DFT results

With HSE06-D3(BJ)//r2SCAN+rVV10, we obtain for the reaction Ga-O-H* + SiH(NMe2)3 → Ga-O-SiH(NMe2)2* + HNMe2 (next cycle's ligand exchange; following O-H* + GaMe3 → O-GaMe2* + CH4 and then O-GaMe2* + H2O → O-GaMe(OH)* + CH4 and then O-GaMe(OH)* + H2O → O-Ga(OH)2* + CH4; the grafted Ga is bonded to one O and one OH of the surface) on hydroxylated α-cristobalite SiO2(101) (single silanols, 4.9 OH/nm²) (cell area 1.63 nm²) (remark: r2SCAN+rVV10 missed its lab check on barriers; a barrierless path may exist; a higher saddle may lie on the way; a lower path may exist; the by-product is still bonded; the starting surface has a lower form) a reverse barrier (from the adsorbed products) of 0.55 eV.
Calculations on the etch step (*Si)(*SiH)2SiH + H2O(g) + H2O(g) → (*SiH)2SiH(OH) + *SiH + H2O(g) (H2O breaking the Si-Si back bond, with a second H2O as the proton's relay) on H/Si(110) at a coverage of one H on every top-layer Si atom (cell area 1.25 nm²) with rev-vdW-DF2//r2SCAN+rVV10 (remark: r2SCAN+rVV10 missed its lab check on barriers; a higher saddle may lie on the way; a lower path may exist; the saddle covers only a later part of the step; the saddle covers only part of the step) yield a reverse barrier (from the adsorbed products) of 1.70 eV.